Simulation summary

low-cristobalite SiO2(101) with 4.9 single silanol groups per square nanometre, reaction O-AlMeCl* + H2O + H2O → O-AlCl(OH)* + CH4 + H2O (co-reactant's ligand exchange; following O-H* + AlMe2Cl → O-AlMeCl* + CH4; the grafted Al is bonded to one O and one OH of the surface), 1.63 nm² surface cell by ωB97M-V//r²SCAN+rVV10 (remark: r2SCAN+rVV10 missed its lab check on barriers) => ΔE‡ (from the adsorbed state) 1.19 eV, ΔETS with reactants at infinite separation as reference -0.44 eV, Ea,rev (from adsorbed products) 1.92 eV, energetic span of the reaction path, desorption included (largest rise from any state to a later one) 1.70 eV
Si(100)-(2×1), with one H on each dimer atom, etch step (*Si)2(*SiH)Si(OH) + HF(g) → (*Si)(*SiH)SiF(OH) + *SiH (HF breaking the Si-Si back bond), 1.18 nm² cell by r²SCAN+rVV10 (remark: this method missed its lab check on barriers; a lower path may exist) => barrier height ΔE‡ above the adsorbed pre-reaction complex 1.77 eV, saddle-point energy relative to the separated-reactant asymptote 1.22 eV, reverse barrier height 2.03 eV